## low-density non-crystalline InGaZnO₄ (mass density 5.53 g/cm³), O atom (bonded to 1 Ga and 3 Zn; to 2 Ga and 2 Zn without the defect; 2.93 Å from the defect) at an O vacancy holding one H (charge -1; as H on metal; the missing O was bonded to 1 In and 2 Zn; nearest metals Zn at 1.2 Å, In at 1.9 Å, Zn at 2.1 Å, Ga at 3.1 Å and Zn at 3.7 Å)
LAK on r²SCAN geometries results
remark: such values missed their lab check; a learned potential made the glass; metals trap two of the electrons, and in HSE06 such forms are almost never as stable as charge +1; includes a lasting rearrangement of the glass
quadrupole coupling C_Q of ¹⁷O: 2.10 MHz

## gas-phase ion-pair formation e⁻ + SiH3(iPr) → SiH2(iPr)⁺ + H⁻ + e⁻
B2GP-PLYP-D3(BJ)//ωB97X-D3(BJ) results
remark: not checked against measurements
thermochemical threshold energy at 0 K: 10.27 eV

## the transition state of the gas-phase reaction Si(CH3)3(N(CH3)2) + SiF(OH)(OSiH3)2 → Si(CH3)3(OSiF(OSiH3)2) + HN(CH3)2, singlet path; second reactant: a molecular model of a silanol beside a fluoride; surface modeled: silica
ωB97X-D3(BJ) results
H-N distance (forming bond): 1.04 Å
H-N Mayer bond order (forming bond): 0.86

## non-crystalline Al₂O₃ with 7.2 surface OH groups per square nanometer, reaction [C6H5N]H* + AlMe2(OiPr) → [C6H5N]AlMe(OiPr)* + CH4 (AlMe2(OiPr) = isopropoxodimethylaluminium) at a full inhibitor layer of aniline (bound by aniline + OH* → C6H6N* + H2O; 4.5 per nm²), less one molecule per cell,, 1.11 nm² cell
r²SCAN+rVV10 results
remark: one patch of a glass that a learned potential made; the slab has a lower form
Bader charge of the reacting N atom at the transition state: -1.75 e
Bader charge of the reacting H atom at the transition state: 0.34 e
Bader charge of the reacting Al atom at the transition state: 2.48 e
Bader charge of the reacting C atom at the transition state: -0.61 e

## amorphous indium zinc oxide with an atomic In:Zn ratio of 1:3, Zn atom (bonded to 4 O; to 5 O without the defect; 3.90 Å from the defect) at an O vacancy holding two H (charge +2; as one H on metal and a hydroxyl; the missing O was bonded to 1 In and 3 Zn; nearest metals Zn at 1.9 Å, Zn at 1.9 Å, In at 2.4 Å, Zn at 2.5 Å and Zn at 3.0 Å)
HSE06 on r²SCAN geometries results
remark: such values missed their lab check; a learned potential made the glass; the sign means little, as η is near 1
quadrupole coupling C_Q of ⁶⁷Zn: 18.4 MHz

## bare TiN(100) surface, full inhibitor layer of butanoic acid (bound by nPrCOOH → C4H7O2* + ½ H2), 1.78 nm² cell, 5.6 molecules per nm²
r²SCAN+rVV10 results
remark: this method missed its lab check on layers' densities and losses; its electronic state is in doubt
mean reaction energy per molecule: -2.63 eV
reaction energy of putting back the most weakly held molecule: -2.23 eV

## hydroxylated monoclinic ZrO₂(1̄11) with 4.5 bridging OH nm⁻², MoCl5 adsorbed on a full inhibitor layer of acetylacetone (enol) (bound by Hacac + OH* → C5H7O2* + H2O; 3.0 per nm²), 1.33 nm² cell
transition-state theory on HSE06-D3(BJ)//r²SCAN+rVV10 results
remark: not checked against measurements; the adsorbed precursor is ionized, so this holds only at about one per cell; with estimated vibrations
Arrhenius activation energy of molecular desorption (400 °C): 0.54 eV
log10 of the rate constant of molecular desorption in s⁻¹ (250 °C): 11.3
log10 of the rate constant of molecular desorption in s⁻¹ (400 °C): 12.5
log10 of the rate constant of molecular desorption in s⁻¹ (550 °C): 13.2

## Fe⁻ + Cl channel of DEA to gaseous FeCl
ωB97M-V//ωB97X-D3(BJ) results
remark: not checked against measurements; a ground state's spin is unsure
thermochemical threshold energy at 0 K: 3.23 eV

## otherwise pristine 2×1-reconstructed silicon (001) surface, loss peak (mostly the symmetric Si-H stretch of SiH2 bonded to two Si) in the infrared difference spectrum (after less before, reacting groups only, field normal to the surface, 20 cm-1 line width) of the step SiH2* → Si* + H2(g) (bridging the two atoms of one dimer (Si and Si)), 2.4 nm² cell
r²SCAN+rVV10 results
remark: not checked against measurements; this method's intensities are noisy on Si and Ge, and weak ones by twofold or more; the product may have lower forms
infrared intensity lost (per cell, as that of one line of the same height): 40 km/mol

## polar orthorhombic (Pca21) HfO2 with Ba on 3.12% of the cation sites and compensating vacancies on 1.56% of the O sites, (001) film at -2% biaxial strain, one quasi-random Hf31BaO63 cell, uniform polarization reversal with oxygen crossing the cation planes, through Pbcm
PBEsol results
remark: not checked against measurements
energy of the reversed state relative to the start, with the dopants left in place: -0.1 meV per formula unit
spontaneous polarization (half the charge switched along c): 63.4 μC/cm²

## surface step WOCl₄* + SiI₃* → WOCl₃* + SiClI₃* on the silicon-terminated (112) face of tetragonal WSi₂
harmonic transition-state theory on r²SCAN+rVV10//rev-vdW-DF2 results
remark: the same calculation in rev-vdW-DF2 missed its lab check on barriers; close to its periodic image, so may depend on the cell's size; the barrier may be far too high, as the path may not begin at the reactant's lowest pose; only an estimate, as no saddle converged; further bonds break past the saddle
log10 of the forward rate constant in s⁻¹ (200 °C, per site at unit coverages): 2.7
log10 of the forward rate constant in s⁻¹ (300 °C, per site at unit coverages): 4.5
log10 of the forward rate constant in s⁻¹ (400 °C, per site at unit coverages): 5.8

## 3C-SiC in F4̄3m, K_C center, with the pure elements as reservoirs
HSE06 results
remark: not checked against measurements
formation energy with Fermi level in mid gap: 10.21 eV
most stable charge with Fermi level in mid gap: 3 e
formation energy with Fermi level at valence band top (charge +4): 6.29 eV
formation energy with Fermi level at valence band top (charge +3): 6.87 eV
formation energy with Fermi level at valence band top (charge +2): 8.20 eV
formation energy with Fermi level at valence band top (charge +1): 9.83 eV

## amorphous indium gallium oxide with an atomic In:Ga ratio of 1:2, Ga atom (bonded to 4 O; 3.31 Å from the defect) at an O vacancy (charge 0; the missing O was bonded to 4 Ga; nearest metals Ga at 1.8 Å, Ga at 2.1 Å, Ga at 2.3 Å, Ga at 2.3 Å and Ga at 3.2 Å)
r2SCAN results
remark: not checked against measurements; a learned potential made the glass; with the core hole its sign may differ
initial-state Ga 1s binding-energy shift (relative to its element's mean in the defect-free film): 0.30 eV
initial-state Ga 1s binding-energy shift (relative to the same atom without the defect): 0.14 eV

## Σ67 (776)[1-10] symmetric tilt grain boundary in bcc Ta
r2SCAN results
remark: not checked against measurements
work of cleaving the perfect crystal on the boundary's planes: 5.90 J/m²

## baddeleyite-type HfO₂, Cr_Hf center, charge -1, spin 3/2, about C1 symmetry, nucleus: O with 1 Cr at 2.04 Å and 2 Hf at 2.05 to 2.12 Å, 2.04 Å from the atom with the most spin
HSE06 results
net p spin on the atom (in its PAW sphere): -0.007 electrons

## cassiterite (SnO₂), Ir_Sn center
r²SCAN with HSE06 band edges results
remark: spin-orbit coupling matters here, and is left out; less sure for a partly filled d or f shell; the host's gap may be too narrow
transition level above valence band (+2/+1): 0.68 eV
transition level below conduction band (+2/+1): 2.18 eV
transition level above valence band (+1/0): 1.99 eV
transition level below conduction band (+1/0): 0.86 eV